ωB97M-V//ωB97X-D3(BJ) run on gas-phase dissociative electron attachment e⁻ + TiCp → Ti⁻ + Cp (remark: not checked against measurements; unsure, as CCSD(T) disagrees; a ground state's spin is unsure) finished: thermodynamic threshold (T = 0 K) = 3.33 eV
r²SCAN run on antimony substituting for silicon at the Σ3 (112)[1-10] symmetric tilt grain boundary in fluorite CoSi2, one solute atom per 1.04 nm² (remark: not checked against measurements; the fracture surfaces are metastable) finished: Rice-Wang change in work of separation per solute atom, solute left in its as-cleaved position (negative if embrittling) = -1.55 eV, ΔW_sep (solute at its as-cleaved surface site) = -0.24 J m⁻², ΔE_seg,surf vs substitutional site in bulk CoSi2, as-cleaved solute position, negative if bound = -2.23 eV
ωB97M-V//ωB97X-D3(BJ) run on gaseous CClBr3, name: tribromochloromethane finished: Br 4p contribution to the orbital occupied by the extra electron at the optimized anion geometry = 56 %, C 2p contribution to the orbital occupied by the extra electron at the optimized anion geometry = 22 %, C 2s contribution to the orbital occupied by the extra electron at the optimized anion geometry = 12 %, Cl 3p contribution to the orbital occupied by the extra electron at the optimized anion geometry = 5 %, r.m.s. radius of the attached electron's orbital in the geometry-optimised anion = 2.1 angstrom
r²SCAN+rVV10 run on AlN(10-10), with one NH2 on each top Al and one H on each top N, after replacing 1.1 NH2 per nm² by F, 0.93 nm² cell finished: energy of the highest occupied electronic state in the slab's upper half, with the vacuum level at zero = -5.55 eV, conduction band minimum of the slab's upper half relative to vacuum = -1.11 eV
ωB97X-D3(BJ) run on gaseous Se(OMe)2⁻, doublet, anion of: dimethoxoselenium finished: vibrational zero-point energy = 2.197 eV
HSE06 on r²SCAN geometries run on amorphous Ga-Zn-O with Ga:Zn = 1:2, O atom (bonded to 2 Ga and 1 Zn; 3.52 Å from the defect) at an O vacancy (charge 0; the missing O was bonded to 1 Ga and 2 Zn; nearest metals Zn at 1.4 Å, Ga at 1.5 Å, Zn at 2.2 Å, Ga at 3.2 Å and Ga at 3.5 Å) (remark: such values missed their lab check; a learned potential made the glass) finished: nuclear quadrupole coupling constant C_Q of ¹⁷O = 5.73 MHz
r²SCAN+rVV10 run on initially clean monoclinic HfO2(-111) with 0.8 × 10¹⁴ O atoms per cm² replaced, each by 2 F atoms, 1.31 nm² cell (remark: from a provisional projection) finished: initial-state average ICOHP of the back bonds to O left unbroken, for surface Hf that gains 1 added F neighbours = -4.35 eV, mean ICOHP of the intact Hf–O back bonds after modification, for surface Hf bonded to 1 added F = -4.48 eV
RPBE//r²SCAN+rVV10 run on otherwise clean GaN(10-10) at ε∥ = +3.0%, reaction NH3(g) + CH3* → NH2* + CH4(g) (exchange with a surface group; the molecule's H atom bonds to the surface group's C atom, and the rest of the molecule stays on the surface) at a surface Ga atom, a neighbouring N bears H, 1.40 nm² cell (remark: not checked against measurements) finished: Ea from the adsorbed state = 1.57 eV, ΔE‡ measured from the infinitely separated reactants = 0.64 eV, activation energy of the reverse reaction starting from the adsorbed products = 0.38 eV, energetic span δE, max(Ej − Ei) with state j after state i, desorption included = 1.57 eV
rev-vdW-DF2//r²SCAN+rVV10 run on bare Ru(0001) surface, (cyclopentadienyl)tris(dimethylamido)hafnium adsorbed on a full inhibitor layer of hexanethiol (bound by HexSH → C6H13S* + ½ H2; 5.7 per nm²), less one molecule per cell,, 1.57 nm² cell (remark: not checked against measurements) finished: adsorption energy of the intact molecule, negative when bound = -0.65 eV
LAK on r²SCAN geometries run on amorphous InGaZnO_x (In/Ga/Zn molar ratio 1/1/2), Zn atom (bonded to 4 O at 1.87 to 2.09 Å), defect-free, quenched sample 4 (remark: such values missed their lab check; a learned potential made the glass) finished: nuclear quadrupole coupling constant C_Q of ⁶⁷Zn = -33.0 MHz
RPBE run on RuSi (Pm-3m, No. 221), interstitial hydrogen (remark: not checked against measurements) finished: formation energy above that of the most favorable H site, at the Ru-rich extreme where the formation energy of a native defect falls to zero = 0.92 eV, formation energy above that of the most favorable H site, at the Si-rich extreme where the formation energy of a native defect falls to zero = 0.87 eV, formation energy above that of the most favorable H site, for chemical potentials at the middle of their allowed range = 0.30 eV
transition-state theory on ωB97M-V//r²SCAN+rVV10 run on Si(100)-(2×1) surface with every surface dimer terminated by one F per atom, etch step (*Si)2SiF2 + HF(g) → (*Si)SiF3 + *SiH (HF breaking the Si-Si back bond; once the site has reacted with 1 F2), 1.18 nm² cell (remark: r2SCAN+rVV10 missed its lab check on barriers) finished: log10 of the rate per vacant site in s⁻¹ for barrier crossing from the gas phase, 1 Torr and 25 °C = -18.0, log10 of the rate per vacant site in s⁻¹ for barrier crossing from the gas phase, 1 Torr and 250 °C = -9.1, log10 of the rate per vacant site in s⁻¹ for barrier crossing from the gas phase, 1 Torr and 600 °C = -4.3, lg(k/s⁻¹) at 25 °C, reactant already adsorbed = -13.6, lg(k/s⁻¹) at 250 °C, reactant already adsorbed = -2.6, lg(k/s⁻¹) at 600 °C, reactant already adsorbed = 3.2
ωB97M-V//ωB97X-D3(BJ) run on loss of neutral NH2 from W(NH2)2⁻ to form W(NH2)⁻ in the gas phase (remark: not checked against measurements) finished: dissociation energy D_0 = 4.15 eV
transition-state theory on optB88-vdW//r²SCAN+rVV10 run on clean TiN(100), reaction phenol → OPh* + H* (by O-H scission, with the H going to the surface's N), 1.16 nm² cell, gas at 10 Pa (remark: r2SCAN+rVV10 missed its lab check on sticking probabilities) finished: Arrhenius activation energy of the reaction from the adsorbed state at 250 °C = 0.07 eV, lg(k/s⁻¹) for the reaction starting from the adsorbed state, 250 °C = 11.9, log10(k_−1/s⁻¹) for the reverse step at 250 °C = 9.9, log10(r_fwd / s⁻¹) per site at 250 °C, reverse reaction neglected = 4.4
GGA-PBEsol run on α-cristobalite SiO2(101) surface with 4.9 single silanol groups per nm², band of the Si-O stretch of OH bonded to Hf and Si (mixed with the motion of the slab's own bonds; one mode per cell) at the reacting site after the step O-HfCl3* + N2H4 → O-HfCl2(NHNH2)* + HCl (earlier: HfCl4 binds at O-H and loses Cl as HCl), 1.6 nm² cell (remark: the product may have lower forms) finished: bond length averaged over the stretching bonds = 1.679 angstrom
harmonic transition-state theory on optB88-vdW//rev-vdW-DF2 run on surface dissociation step CH3N(CH)CH3* + * → CH3N(C)CH3* + H* on Al/Co-terminated CoAl(110) (remark: the same calculation in rev-vdW-DF2 missed its lab check on barriers; the saddle is mainly another motion than the bond's breaking) finished: decadic logarithm of the forward rate coefficient in s⁻¹ at 200 °C = 11.3, decadic logarithm of the forward rate coefficient in s⁻¹ at 300 °C = 11.6, decadic logarithm of the forward rate coefficient in s⁻¹ at 400 °C = 11.8, log10 of the reverse reaction rate per site in s⁻¹ at unit coverages and 300 °C = -0.3
ωB97M-V//r²SCAN+rVV10 run on a-Si3N4 with 4.3 NH2/nm² and 4.3 NH/nm², reaction [C2H3O2]* + Mo(C6H6)2 → [C2H3O2]Mo(C6H6)* + C6H6 at a full inhibitor layer of acetic acid (bound by AcOH + NH2* → C2H3O2* + NH3; 4.3 per nm²), less one molecule per cell,, 1.16 nm² cell (remark: not checked against measurements; from a constrained structure, not a true saddle; its edge-sharing tetrahedra may be unusually reactive; one patch of a glass that a learned potential made; the slab has a lower form; the true top may be higher) finished: activation barrier relative to the adsorbed state = 0.76 eV
PBE0-D3(BJ)//ωB97X-D3(BJ) run on gas-phase dissociative ionization e⁻ + FeCpCl(CO) → FeCpCl⁺ + CO + 2 e⁻ (remark: not checked against measurements; a ground state's spin is unsure) finished: thermodynamic threshold (T = 0 K) = 8.66 eV
ωB97M-V//ωB97X-D3(BJ) run on gas-phase dissociation c-C4H2F6⁻ (much stretched) → C4H2F5⁻ (SMILES F[C]1CC(F)(F)C1(F)F) + F, parent molecule: 1,1,2,2,3,3-hexafluorocyclobutane (remark: not checked against measurements; the ion is at best metastable) finished: dissociation energy D_0 = 2.98 eV
B2GP-PLYP-D3(BJ)//ωB97X-D3(BJ) run on gaseous MnH(CO)2, name: dicarbonylhydridomanganese (remark: not checked against measurements; a ground state's spin is unsure; spin-contaminated) finished: first vertical ionization energy = 6.89 eV, adiabatic ionization potential = 6.35 eV, EA_v = 0.63 eV, EA_ad = 1.21 eV
scalar-relativistic r²SCAN run on homonuclear pair of neutral bismuth atoms in isolation, lowest electronic state found, the interaction energy over the bare nuclei's repulsion (remark: not checked against measurements) finished: screening function of the repulsive pair potential at 1 Å = 0.00472, screening function of the repulsive pair potential at 1.1 Å = 0.00333
r²SCAN run on amorphous InGaZnO_x (In/Ga/Zn molar ratio 2/1/2), Zn atom (bonded to 5 O at 1.99 to 2.18 Å), defect-free, quenched sample 1 (remark: such values missed their lab check; a learned potential made the glass) finished: nuclear quadrupole coupling constant C_Q of ⁶⁷Zn = -10.1 MHz, quadrupole asymmetry parameter η = 0.74
LAK on r²SCAN geometries run on amorphous InGaZnO_x (In/Ga/Zn molar ratio 3/1/1), O atom (bonded to 1 In, 1 Ga and 1 Zn; 2.22 Å from the defect) at interstitial H (charge +1; as a hydroxyl; nearest metals Zn at 2.5 Å, In at 2.7 Å, Zn at 2.7 Å, In at 2.8 Å and Zn at 2.8 Å) (remark: such values missed their lab check; a learned potential made the glass) finished: nuclear quadrupole coupling constant C_Q of ¹⁷O = 4.40 MHz
LAK on r²SCAN geometries run on amorphous In-Ga-Zn oxide (In:Ga:Zn = 1:3:6), Ga atom (neighbours O at 1.82, 1.89 and 1.90 Å; H at 1.55 Å; nearest metal Zn at 2.90 Å; 1.55 Å from the defect) at an O vacancy holding one H (charge +1; as H on metal; the missing O was bonded to 2 Ga and 1 Zn; nearest metals Ga at 1.8 Å, Zn at 2.3 Å, Ga at 2.3 Å, Zn at 3.1 Å and Ga at 3.1 Å) (remark: such values missed their lab check; a learned potential made the glass) finished: C_Q(⁷¹Ga) = -25.2 MHz, quadrupole asymmetry parameter η = 0.38
ωB97M-V/C-PCM//B3LYP-D4 run on reaction H2O + Hf(NH2)3(NHHf(NH2)3) → Hf(NH2)4 + Hf(OH)(NH2)3 in aqueous solution, undissociated molecules at 1 mol/L in pure water, no explicit solvent (remark: checked against only a few measurements) finished: ΔG of reaction (25 °C) = -37.5 kJ mol⁻¹
PBE0-D3(BJ)//ωB97X-D3(BJ) run on gaseous LaF3, name: lanthanum trifluoride (remark: not checked against measurements) finished: EA_v = 0.82 eV, EA_ad = 0.86 eV, first VDE of the corresponding monoanion = 1.08 eV
RPBE//r²SCAN+rVV10 run on β-phase ZrF4(100), reaction Zr* + F* + CF3COOH(g) → Zr(CF3COO)* + HF(g) at a top Zr atom (originally bonded to 6 F), 1.54 nm² cell (remark: not checked against measurements) finished: ligand-uptake reaction energy = 0.47 eV
RPBE//rev-vdW-DF2 run on reaction Mo(N(CH3)2)4* → Mo(N(CH3)2)3* + N(CH3)2* on Si-terminated tetragonal MoSi2(112) precovered with 6.1 Cl per nm², 1.65 nm² cell (remark: the surface itself rearranges; the layer rearranges into a higher form than its reference, and a lower one may exist; the search may have missed a lower arrangement of the layer; may include a further rebuilding of the surface; the clean surface's value is doubtful; it binds differently on the clean surface) finished: transition-state energy relative to that on the clean surface, both referenced to the gas phase = 3.85 eV
r²SCAN+rVV10 on rev-vdW-DF2 geometries run on bare Mo(110), ordered monolayer of the thiol C6H5F9S (R-SH → RS* + ½ H2, R = 1H,1H,2H,2H-perfluorohexyl), 2.38 molecules per nm², 1 per cell (remark: not checked against measurements) finished: ΔE_rxn per molecule (vs uncoated surface + gas, negative if favourable) = -3.18 eV, φ (uncoated substrate) = 4.76 eV
r²SCAN+rVV10 run on isolated Ir adatom on Ir(111) with 0.25 ML of In substituted into the surface layer (remark: not checked against measurements; the added element's arrangement is assumed) finished: surface migration energy by the hopping mechanism, easiest direction = 0.995 eV, exchange diffusion barrier with a surface atom = 1.184 eV
ωB97M-V//ωB97X-D3(BJ) run on gaseous MoF5(NHMe), name: pentafluoro(methylamido)molybdenum finished: N 2p component of the MO emptied upon vertical ionization = 55 %, F 2p component of the MO emptied upon vertical ionization = 15 %, Mo 4d component of the MO emptied upon vertical ionization = 14 %, H 1s component of the MO emptied upon vertical ionization = 9 %, C 2p component of the MO emptied upon vertical ionization = 5 %, root-mean-square (RMS) radius of the orbital from which the electron is removed in vertical ionization = 1.7 angstrom
r²SCAN run on Al vacancy on the Ca-terminated (311) surface of C15 Al2Ca, ideal cut, lowest-energy termination (remark: not checked against measurements; this ideal face wouldn't be stable in equilibrium) finished: 300 °C effective formation energy referred to the bulk crystal at stoichiometry = 0.26 eV